Mg4Ga2O7 (No. 194), at p = 4 GPa
functional: DFT (PBEsol)
reciprocal of the direction-averaged inverse hole effective mass: 2.618 m_0

rock-salt NaBr (No. 225)
functional: DFT (PBEsol)
reciprocal of the direction-averaged inverse hole effective mass: 0.948 m_0

Na2Li3F5 (I4/mmm), +1.5% biaxial strain in the (001) plane
functional: DFT (PBE)
reciprocal of the direction-averaged inverse hole effective mass: 3.706 m_0
elastic strain energy: 1.465 meV/atom
⟨σ_∥⟩ (tension positive): 1.432 GPa

cubic BaZrO3 (Pm-3m), -3% biaxial strain in the (001) plane
functional: DFT (PBE)
remark: doubtful
reciprocal of the direction-averaged inverse hole effective mass: 1.216 m_0